First-principles data

## Fe2MnNi3 (P2/m)
r2SCAN meta-GGA results
density of states within about 0.2 eV of the Fermi energy: 0.652 states/eV per atom
spin polarization ratio near the Fermi energy: -52.37 %
maximum atom-resolved spin moment: 3.614 Bohr magnetons